DFT results

We ran r2SCAN meta-GGA on Mn on Hf's site in monoclinic HfO2 (P21/c) (net spin 3 μB at charge 0 and 4 μB at charge -1) (remark: such barriers missed their lab check, and real ones can be far lower) and found that its ΔEb for e⁻ capture (Marcus), initial charge state 0 is 0.58 eV.
When C migration by the vacancy mechanism in alpha-Al2O3 (R-3c) (path: the lowest for long-range travel, on O's site, paired with a vacancy of O, charge -2) is calculated with GGA-PBEsol (remark: a rival form or path lies close; not checked against measurements), the ΔVm (> 0 if the migration barrier rises under compression) is 3.5 Å^3, the slope of migration energy vs. tensile biaxial strain in the (001) plane is -72 meV/%, the lowest (signed) strain coefficient of the migration energy among orientations, under uniaxial tension along [100] is -72 meV/% and the maximum strain derivative of the migration barrier over orientations, uniaxial stress along [100] (tensile strain positive) is 16 meV/%.